Calculations on the aqueous cleavage of the Si-Si bond of Si(SiH3)F2-SiH3 (a cluster model of silicon) by HF2⁻ (3 further explicit waters, etchant at 1 mol/L, associative path) with DLPNO-CCSD(T)/CBS//B3LYP-D4 plus ωB97M-V/SMD solvation (remark: this method missed its lab check) yield a Gibbs energy barrier at 25 °C (largest rise from the reactants or any minimum reached first) of 72.8 kJ/mol and a log10 of the Eyring rate per bond in s⁻¹ (25 °C, 1 mol/L of etchant) of 0.0. With r²SCAN+rVV10, we obtain for a freestanding (110)-oriented cubic Fm-3m HfO2 thin film with a thickness of 7 cation layers (clean slab with symmetry constraints) (remark: not checked against measurements; keeps its phase only while its symmetry is held) a mean cation Bader charge in cation layer 1 (counted from the surface, mean of both faces) of 2.60 e, a mean cation Bader charge in cation layer 2 (counted from the surface, mean of both faces) of 2.68 e, a mean cation Bader charge in cation layer 3 (counted from the surface, mean of both faces) of 2.70 e and a mean cation Bader charge in cation layer 4 (counted from the surface, mean of both faces) of 2.70 e. Calculations on O-deficient, Ca-doped monoclinic ZrO2 (P21/c), 9.38% of cation sites holding Ca and 4.69% of O sites empty for charge neutrality (0 GPa, Zr29Ca3O61 quasirandom supercell, single configuration) with HSE06 on r²SCAN+rVV10 geometries (remark: not checked against measurements) yield a computed band gap (counting any defect levels) of 5.16 eV. Calculations on thermal ALD of NiAl on Al/Ni-terminated NiAl(110) from Ni(CH2CHCH2)Cp, then Al(CH3)2Cl, then H2 (doses: 10 Pa for 2 s then 100 Pa for 10 s then 100 Pa for 10 s, with 5 s purges) with a mean-field microkinetic model on RPBE//rev-vdW-DF2 (worse than guessing on published processes) (remark: this model missed its lab check; the model has no sink for the precursor's carbon, so any that stays limits growth; no growth of NiAl; that may be false, as this functional puts deposition too far uphill) yield a net Al growth per cycle (100 °C) of 0.00 atoms/nm², a net Ni growth per cycle (100 °C) of 0.00 atoms/nm², a net Al growth per cycle (400 °C) of 0.00 atoms/nm² and a net Ni growth per cycle (400 °C) of 0.00 atoms/nm². With scalar-relativistic ωB97M-V, we obtain for the Be–Bi pair (neutral atoms, isolated) (classical trajectories on the repulsive branch of the lowest potential curve found, at the stated c.m. energy) (remark: not checked against measurements) a momentum-transfer cross section (at 100 eV) of 2.80 Å², a momentum-transfer cross section (at 300 eV) of 1.55 Å², a momentum-transfer cross section (at 1000 eV) of 0.713 Å² and a momentum-transfer cross section (at 3000 eV) of 0.309 Å². With PBE0-D3(BJ)//ωB97X-D3(BJ), we obtain for gaseous WO2I (name: iododioxotungsten) (remark: not checked against measurements; probably a little low, as the bonds to iodine come out too short) a vertical electron affinity of 2.26 eV and an anion vertical detachment energy of 2.57 eV. With RPBE//r²SCAN+rVV10, we obtain for the etch step NF3(g) → F (on 3 Mo) + NF2 (on 1 Mo) (NF3 breaking its N-F bond) on pristine Mo(110) surface (in-plane supercell area: 1.12 nm2) (remark: not checked against measurements) an activation barrier (from the adsorbed state) of -0.01 eV, a transition-state energy (relative to the separated reactants) of 0.18 eV, a reverse barrier of 3.53 eV and an overall barrier (largest rise from any state to a later one) of 0.19 eV. With transition-state theory on r²SCAN+rVV10, we obtain for diethyl sulfide adsorbed on amorphous Si3N4 with 4.3 NH2 and 4.3 NH per 100 Å² of surface (A = 1.16 nm², P = 10 Pa) (remark: not checked against measurements; one patch of a glass that a learned potential made; the slab has a lower form) a log10 of the equilibrium fractional coverage by the intact molecule, ignoring reactions (250 °C) of -6.6.